{"formula": "Sc2O2Se", "sg": "I4/mmm", "case": "at 5 GPa", "xc": "PBE", "m_e* [m0]": 3.31}
{"formula": "Ru3Ni", "sg": "Cmc2_1", "xc": "r²SCAN+rVV10", "electronic DOS in a window of about ±0.2 eV centered on the Fermi energy [states/eV per atom]": 1.035}